Simulation summary

| Formula | Theory | Closest C(ads)–Mo(surf) contact [Å] | Closest H(ads)–Mo(surf) contact [Å] | Length of the longest C-H bond within the adsorbed species [Å] | Maximum C-C bond length within the adsorbate [Å] |
|---|---|---|---|---|---|
| CH2CHCH adsorbed on the Mo (110) facet | rev-vdW-DF2 | 2.17 | 2.04 | 1.15 | 1.45 |